According to HSE06 hybrid DFT, AuInS2 (P42/m) has a bulk elastic modulus of 7 GPa.
According to optB88-vdW, TaPd2 (Immm) has a bulk elastic modulus of 211 GPa.
At the r2SCAN meta-GGA level, Cd3PCl3 (Pm) (constrained to the Cd3AsCl3 lattice) shows a bulk elastic modulus of 15 GPa.
According to PET-OMat-S (machine-learned potential), Ti4RuAlC2 (P-6m2) has a bulk elastic modulus of 161 GPa.